First-principles data

Within DFT (r2SCAN), Ag<sub>2</sub>NbO<sub>3</sub> (P-3) is found to have a mean atomic volume of 14.4 Å³/atom.

AgCuPtS<sub>2</sub> (P2<sub>1</sub>/m) was studied in r2SCAN+rVV10, where its mean atomic volume equals 17.0 Å³/atom.

Zn3SnO5 (Pmc21) was studied in r2SCAN+rVV10, where its mean atomic volume equals 11.6 Å³/atom.

Within DFT (r2SCAN), Mn9Ga5Al2 (P4/mmm) is found to have a mean atomic volume of 14.0 Å³/atom.

Within DFT-PBEsol, MgNi<sub>2</sub>Pd<sub>9</sub>Te<sub>2</sub> (P4/mmm) is found to have a mean atomic volume of 16.0 Å³/atom.

LuCuO<sub>3</sub> (Pna2<sub>1</sub>) was studied in r2SCAN+U, where its mean atomic volume equals 11.9 Å³/atom.

Within DFT (r2SCAN), V<sub>3</sub>MnNi<sub>8</sub> (Fmmm) is found to have a mean atomic volume of 11.1 Å³/atom.

Within DFT (r2SCAN), VCr<sub>3</sub>Ru<sub>4</sub>Pt<sub>3</sub>Be<sub>3</sub> (Pmm2) is found to have a mean atomic volume of 12.4 Å³/atom.

Within DFT (r2SCAN), Ti4C (C2/m) is found to have a mean atomic volume of 14.8 Å³/atom.

Within DFT (r2SCAN), InZr<sub>3</sub>N<sub>5</sub> (C2/m) is found to have a mean atomic volume of 13.5 Å³/atom.

Within r2SCAN+rVV10, IrMoO<sub>5</sub> (P2<sub>1</sub>/c) is found to have a mean atomic volume of 11.9 Å³/atom.

Within r2SCAN+rVV10, Zn<sub>3</sub>AlAs<sub>3</sub> (Cm) is found to have a mean atomic volume of 20.7 Å³/atom.

Co<sub>2</sub>PdS<sub>4</sub> (R3m) was studied in DFT-PBEsol, where its mean atomic volume equals 14.9 Å³/atom.

Within r2SCAN+U, CaMn<sub>2</sub>F<sub>6</sub> (P-3m1) is found to have a mean atomic volume of 12.2 Å³/atom.

CrIr<sub>2</sub>O<sub>7</sub> (P2<sub>1</sub>/c) was studied in r2SCAN+rVV10, where its mean atomic volume equals 10.6 Å³/atom.

Within DFT (r2SCAN), Au<sub>2</sub>TaF<sub>3</sub> (P1) is found to have a mean atomic volume of 15.9 Å³/atom.